Computed values

A surface Ir atom (bonded to 9 Ir, and to Mg of the adsorbate; level with the adsorbate-free surface's top heavy atom; one of 3 alike) beside reacted MgCp2 (split into C5H5Mg (on Ir) and C5H5 (on Ir)) on bare Ir(111) surface (coverage 0.98 per nm²) was studied in r2SCAN on r2SCAN+rVV10 geometries (remark: other products may be lower), where its Q_Bader of Ir (ground state) equals -0.28 e and its Ir Bader charge (core-hole state, incl. hole charge) equals -0.41 e.